CoSi (P2₁3), randomly distributed Co vacancies, 6.2 per 100 lattice sites, or 12% of the Co sites by PBEsol → typical Co–Co nearest-neighbor distance 2.67 angstrom, typical nearest-neighbor distance from Co to Si 2.27 angstrom, typical Si–Si nearest-neighbor distance 2.66 angstrom